Calculated properties

When the thermal Ru(dmpd)2/O2/H2 ALD process for Ru on Ru(10-11) (doses: 10 Pa for 2 s then 100 Pa for 10 s then 100 Pa for 10 s, with 5 s purges, dmpd: 2,4-dimethylpentadienyl) is calculated with a mean-field microkinetic model on optB88-vdW//rev-vdW-DF2 (worse than guessing on published processes) (remark: this model missed its lab check; the model has no sink for the precursor's carbon, so any that stays limits growth; saturation is unsure, as dense layers rebuild the surface; self-limited growth), the net Ru growth per cycle (200 °C) is 1.1 atoms/nm², the net Ru growth per cycle (300 °C) is 0.64 atoms/nm² and the net Ru growth per cycle (400 °C) is 0.60 atoms/nm².